DFT results

amorphous In-Zn oxide (In:Zn = 1:3), Zn atom (bonded to 4 O; 2.63 Å from the defect) at two interstitial H from a split H2 (charge 0; as one H on metal and a hydroxyl; the metals nearest to either H are Zn at 1.6 Å, Zn at 2.3 Å, Zn at 2.4 Å, Zn at 2.4 Å and Zn at 2.6 Å) / DFT-r2SCAN (remark: such values missed their lab check; a learned potential made the glass) / ⁶⁷Zn quadrupolar coupling constant C_Q -14.2 MHz / EFG asymmetry parameter η 0.41
alpha-aluminum oxide (R-3c, rhombohedral), Mn_Al defect, charge +1, spin 3/2, about C3 symmetry / PBEsol on HSE06 geometries / N↑ − N↓ summed over all Al atoms 0.04 electrons / N↑ − N↓ summed over all Mn atoms 2.70 electrons / N↑ − N↓ summed over all O atoms 0.26 electrons
additional O atom in a-Ta39Al14N47, in one cell, at the most stable site, with nearby atoms Al 1.74, Ta 2.12, Ta 2.16 Å away / DFT-r2SCAN (remark: a most stable site has a host atom moved to another place, and a lower one may have been missed; a learned potential made the glass) / lowest of the three O vibrational frequencies with host atoms fixed 333 cm^-1 / median of the three oxygen vibration frequencies in the frozen-host approximation 469 cm^-1 / highest of the three O vibrational frequencies with host atoms fixed 651 cm^-1
substitutional Nb at a lattice site 2.2 Å below the stepped Rh(211) surface / rev-vdW-DF2 (remark: this method missed its lab check on pure metals) / ΔE_sub (Nb from Nb(s), Rh to Rh(s)) -2.14 eV / energy of segregation from the corresponding site 4.5 Å deep to this site (negative if favorable) -0.47 eV